Formula	System	Method	Remark	Desorption energy of both gaseous products [eV]
amorphous InGaZnO4 surface bearing 6.9 OH per square nanometre	etch step *Zn + *OH + HF(g) + NH3(g) → *Zn-F + H2O(g) + NH3(g) (HF turning OH into H2O, with NH3 as the proton's relay, with its F going to Zn), 1.16 nm² slab cell	ωB97M-V//r2SCAN+rVV10	not checked against measurements; a better way to the gas may need less; one patch of a glass that a learned potential made; the product is barely a minimum; the surface is metastable, as it has a lower form	1.84
amorphous SiO2 surface bearing 4.1 OH per square nanometre	etch step (*O)SiF3 + HF(g) + NH3(g) → *OH + NH3(g) + SiF4(g) (HF breaking the last Si-O back bond, with NH3 as the proton's relay; once the site has reacted with 1 HF), initial bond lengths at one Si site: Si–F 1.56, 1.57, 1.57 Å, Si–O 1.59 Å, cell area 1.45 nm²	RPBE//r2SCAN+rVV10	not checked against measurements; a better way to the gas may need less; one patch of a glass that a learned potential made; one site of one small amorphous model; the product is barely a minimum; the surface is metastable, as it has a lower form	0.08